With rev-vdW-DF2, we obtain for the surface reaction C5H4(C2H5)* + O* → cyclo[C(CHCH3)CHCHCHCH]* + OH* on the (110) facet of Mo a length of the breaking C-H bond in the transition state of 1.59 Å, a r(H···O) of the newly forming bond in the transition structure of 1.18 Å, a modulus of the imaginary harmonic frequency of the transition structure on a rigid slab of 1153 1/cm, a Q_ads^TS (Bader, net) of -1.86 e and a ΔE_ZPE‡ for the forward reaction of -0.18 eV.

With rev-vdW-DF2, we obtain for the C2H5* + O* → C2H4* + OH* step on the (10-11) surface of Ru (remark: a lower path, on which other bonds change too, may exist) a length of the breaking C-H bond in the transition state of 1.44 Å, a r(H···O) of the newly forming bond in the transition structure of 1.33 Å, a modulus of the imaginary harmonic frequency of the transition structure on a rigid slab of 1504 1/cm, a Q_ads^TS (Bader, net) of -0.95 e and a ΔE_ZPE‡ for the forward reaction of -0.16 eV.

With rev-vdW-DF2, we obtain for the reaction Rh(cod)(Cp)* + O* → Rh(cyclo[CCHCHCHCH])(cod)* + OH* on Rh(111) precovered with 5.1 O per nm² (1.57 nm² cell, cod: 1,5-cyclooctadiene) (remark: the barrier may be too high, as the path starts above the reactants' lowest state; a lower path, on which other bonds change too, may exist) a length of the breaking C-H bond in the transition state of 1.37 Å, a r(H···O) of the newly forming bond in the transition structure of 1.33 Å, a modulus of the imaginary harmonic frequency of the transition structure on a rigid slab of 1316 1/cm, a Q_ads^TS (Bader, net) of -0.24 e and a ΔE_ZPE‡ for the forward reaction of -0.11 eV.

With rev-vdW-DF2, we obtain for the CH2CNCH* + O* → CH2CNC* + OH* step on the (111) surface of Ir a length of the breaking C-H bond in the transition state of 1.41 Å, a r(H···O) of the newly forming bond in the transition structure of 1.23 Å, a modulus of the imaginary harmonic frequency of the transition structure on a rigid slab of 1577 1/cm, a Q_ads^TS (Bader, net) of -1.11 e and a ΔE_ZPE‡ for the forward reaction of -0.15 eV.